At the r2SCAN level, the (100) surface of orthorhombic B2Ru (18.5 Å thick layer) shows an E_vac − EF of 5.03 eV.
At the HISS level, the (110) surface of Mo2NbW (F-43m, No. 216) (9.0 Å thick layer) shows an E_vac − EF of 4.68 eV.
At the r2SCAN level, the (110) surface of Heusler YCu2In (Fm-3m) (6.9 Å film) shows an E_vac − EF of 3.72 eV.
According to PBEsol, the (001) surface of GaS8Ti4 (F-43m, No. 216) (4.9 Å thick layer) has an E_vac − EF of 4.80 eV.
According to BEEF-vdW, the (10-11) surface of Fe4Ni (R-3m, No. 166) (4.2 Å thick layer) has an E_vac − EF of 4.55 eV.
At the PBEsol level, the (001) surface of Fe3Ni8 (C2/m, No. 12) (8.6 Å thick layer) shows an E_vac − EF of 4.49 eV.
According to r2SCAN+SOC, the (110) surface of MoNb2Zn (P4/mmm, No. 123) (11.5 Å thick layer) has an E_vac − EF of 4.70 eV.
At the r2SCAN level, the (010) surface of IrNi5 (Amm2, No. 38) (6.4 Å thick layer) shows an E_vac − EF of 4.48 eV.
At the PBEsol level, the (10-10) surface of MoNbSi (P-62m, No. 189) (11.9 Å thick layer) shows an E_vac − EF of 4.41 eV.
According to r2SCAN+D4, the (001) surface of anticotunnite Mg2Si (12.0 Å thick layer) has an E_vac − EF of 3.55 eV.
According to PBEsol, a film, in (010) orientation, of BiCsRbTl (ca. 9 Å thick, in the ordered crystal's own setting) has an E_vac − EF of 2.33 eV.
At the rev-vdW-DF2 level, the (11-20) surface of B2PSb (R3m, No. 160) (5.2 Å thick layer) (remark: doubtful) shows an E_vac − EF of 5.48 eV.
At the r2SCAN level, the (100) surface of Mo4W5 (I4/mmm, No. 139) (14.1 Å thick layer) shows an E_vac − EF of 4.02 eV.
At the LDA level, the (010) surface of CuSnZr (Pnma, No. 62) (6.5 Å thick layer) shows an E_vac − EF of 4.20 eV.
According to HSE06, the (001) surface of Ta (Im-3m, No. 229) (8.2 Å thick layer) has an E_vac − EF of 3.73 eV. In experiments on the (001) surface of Ta (Im-3m), the work function is 4.15 eV (single crystal, (001) face).
At the r2SCAN level, the (101) surface of Bi4PdRh (P4/mmm, No. 123) (15.4 Å thick layer) shows an E_vac − EF of 4.22 eV.
According to OFR2, the (100) surface of InPd2SiSr (P4/nmm, No. 129) (8.7 Å thick layer) has an E_vac − EF of 3.55 eV.
According to PBEsol, a (100) film of MgNi2Si2 (about 11 Å thick (on the ordered crystal's own axes)) has an E_vac − EF of 4.64 eV.
At the HSE06 level, the (110) surface of Al3Rh2Ti (P4/mmm, No. 123) (4.2 Å thick layer) shows an E_vac − EF of 4.47 eV.
According to HSE06, the (110) surface of RhTa4 (I4/m, No. 87) (5.0 Å thick layer) has an E_vac − EF of 4.04 eV.
At the HSE06 level, the (110) surface of Al3Zn (P4/mmm, No. 123) (10.0 Å thick layer) shows an E_vac − EF of 4.41 eV.
According to r2SCAN, the (110) surface of BaCd2 (Imma, No. 74) (4.4 Å thick layer) has an E_vac − EF of 2.54 eV.
According to HISS, the (10-10) surface of PdSn (P6_3/mmc, No. 194) (3.5 Å thick layer) (remark: doubtful) has an E_vac − EF of 4.54 eV.
At the PBEsol level, the (110) surface of MgPt2Y (Fm-3m, No. 225) (7.0 Å thick layer) (remark: doubtful) shows an E_vac − EF of 3.76 eV.